{"formula": "L12 Ni3Co", "sg": "Pm-3m, no. 221", "xc": "DFT-r2SCAN", "spin polarisation near the Fermi level [%]": -76.76, "largest spin moment on one atom [μB]": 1.945, "lab value": "Ni3Co (Fm-3m): ordered moment = 1.9 μB (for Co, neutron diffraction)"}
{"formula": "BaCaZnSb2", "sg": "Cmc21, no. 36", "xc": "SevenNet-0 (machine-learned potential)", "shear modulus (Hill average) [GPa]": 11.86, "Young's modulus (Hill average) [GPa]": 31.60, "Poisson's ratio (Hill average)": 0.332, "longitudinal speed of sound in a polycrystal [km/s]": 3.064, "transverse speed of sound in a polycrystal [km/s]": 1.537, "elastic Debye temperature [K]": 161.4}
{"formula": "Ga4As3Bi", "sg": "P-43m, no. 215", "xc": "DFT-r2SCAN", "lowest optical phonon at the zone centre (negative if imaginary) [cm⁻¹]": 59.57}
{"formula": "Sc2ZrTiAg8", "sg": "I4/mmm, no. 139", "xc": "DFT-HSE06", "formation energy [eV/atom]": -0.2}
{"formula": "KRbLaYTe4", "sg": "P2/m, no. 10", "case": "+1.6% (001) biaxial strain, out-of-plane dimension fixed", "xc": "DFT-HSE06", "lowest optical phonon at the zone centre (negative if imaginary) [cm⁻¹]": 47.60}
{"formula": "Ta5NbRh2", "sg": "P-4m2, no. 115", "xc": "DFT-HSE06", "density of states within about 0.2 eV of the Fermi level [states/eV per atom]": 0.328}
{"formula": "LiZnP", "sg": "P63mc", "xc": "DFT-PBEsol", "formation energy [eV/atom]": -0.5}
{"formula": "Ti2VC2Si", "sg": "P63mc, no. 186", "xc": "rSCAN", "formation energy [eV/atom]": -0.9}
{"formula": "GaAlB2N4", "sg": "R3m", "xc": "AM05", "calculated smallest direct gap [eV]": 3.728}
{"formula": "TaNb5As2P4", "sg": "P1", "xc": "PET-MAD-S 1.6 (machine-learned potential)", "shear modulus (Hill average) [GPa]": 96.78, "Young's modulus (Hill average) [GPa]": 243.2, "highest zone-centre vibration of the computed cell [cm⁻¹]": 371.0, "energy of mixing from Nb3AsP2 and Ta3AsP2 in the Fdd2 structure [meV/atom]": -0.250, "Poisson's ratio (Hill average)": 0.256, "longitudinal speed of sound in a polycrystal [km/s]": 6.183}
{"formula": "Ni3C", "sg": "R-3c", "case": "-1% uniaxial strain along [11-20]", "xc": "DFT-PBEsol", "lowest optical phonon at the zone centre (negative if imaginary) [cm⁻¹]": 136.0}
{"formula": "CaCd2Zn2Te5", "sg": "Imm2", "xc": "DFT-PBEsol", "volume [Å³/atom]": 33}
{"formula": "GaAl2P2N", "sg": "Imm2, no. 44", "xc": "WC", "hole mass (harmonic mean over directions) [m_e]": 0.315}
{"formula": "In2Al2Sb3As", "sg": "P-4m2, no. 115", "xc": "DFT-PBEsol", "hole mass (harmonic mean over directions) [m_e]": 0.070, "shear modulus (Hill average) [GPa]": 26.14, "Young's modulus (Hill average) [GPa]": 67.05, "elastic constant C11 [GPa]": 91.78, "elastic constant C12 [GPa]": 23.39}
{"formula": "GaAl4Sb5", "sg": "I-4m2, no. 119", "xc": "TASK", "calculated band gap [eV]": 1.7, "lab value": "Al0.8Ga0.2Sb (alloy, F-43m): band gap = 1.49 eV (300 K, cast ingot, p-type 8.6e17 to 2.8e18 cm-3, optical)"}
{"formula": "CdGa4Sb4Se", "sg": "R3m, no. 160", "xc": "DFT (LDA)", "remark": "doubtful: the gap is so narrow that the bands may be crossed or inverted", "calculated smallest direct gap [eV]": 0.051}
{"formula": "GaAl4N5", "sg": "R3m", "case": "at 2 GPa", "xc": "DFT-HSE06", "calculated smallest direct gap [eV]": 4.627}
{"formula": "BaSrSn2Se6", "sg": "Amm2, no. 38", "xc": "MACE-MPA-0 (machine-learned potential)", "bulk modulus [GPa]": 46}
{"formula": "Hf2TiSe3S3", "sg": "P1, no. 1", "xc": "rVV10", "bulk modulus [GPa]": 38}
{"formula": "Sn2AlNbO6", "sg": "Pmm2, no. 25", "xc": "HSE12", "calculated smallest direct gap [eV]": 2.482}
{"formula": "MgAuZn2", "sg": "I4/mmm, no. 139", "case": "lattice fixed to that of MgPdZn2", "xc": "DFT-r2SCAN", "density of states within about 0.2 eV of the Fermi level [states/eV per atom]": 0.296, "mean Fermi velocity [10⁵ m/s]": 9.819, "Drude plasma energy (mean over directions) [eV]": 8.235, "Drude plasma energy (in the basal plane) [eV]": 8.432, "Drude plasma energy (along c) [eV]": 7.825, "resistivity times mean free path, ρλ (mean over directions) [10⁻¹⁶ Ω m²]": 8.868}
{"formula": "BaYNO", "sg": "P4/mmm, no. 123", "xc": "SevenNet-0 (machine-learned potential)", "volume [Å³/atom]": 19}
{"formula": "Sc2InAl2GaN6", "sg": "Pm, no. 6", "xc": "DFT-HSE06", "calculated band gap [eV]": 2.9}
{"formula": "Al3BP4", "sg": "Pmm2, no. 25", "xc": "DFT-r2SCAN", "remark": "without LO-TO splitting", "highest zone-center phonon frequency [cm-1]": 641}
{"formula": "Zn3S2Se", "sg": "P63mc", "xc": "BEEF-vdW", "formation energy [eV/atom]": -0.8}
{"formula": "LaCuO3", "sg": "Ama2", "xc": "DFT (LDA)", "calculated smallest direct gap [eV]": 0.997}
{"formula": "Cd3HgSTe3", "sg": "Pm, no. 6", "case": "at a pressure of 1.5 GPa", "xc": "Stillinger-Weber (force field)", "volume [Å³/atom]": 30}
{"formula": "Mg3Y3IrSi2", "sg": "P-62m, no. 189", "xc": "DFT-r2SCAN", "formation energy [eV/atom]": -0.7}
{"formula": "FePt3B2", "sg": "Fmm2, no. 42", "xc": "PBEsol+DMFT", "largest lasting moment of a d shell in the paramagnet [μB]": 2.225, "largest instantaneous moment of a d shell [μB]": 2.555}
{"formula": "Rb2YScSe4", "sg": "P2/m", "xc": "GW (G0W0 from PBEsol)", "calculated band gap [eV]": 3.0}
{"formula": "RbCdIrBrCl5", "sg": "P1", "xc": "DFT-r2SCAN", "remark": "doubtful", "hole mass (harmonic mean over directions) [m_e]": 2.680}
{"formula": "In2AlGaS4", "sg": "C2", "xc": "PBE0", "remark": "doubtful: it includes the strain energy of another functional's geometry", "energy of mixing from InAlS2 and InGaS2 in the C2 structure [meV/atom]": 0.363}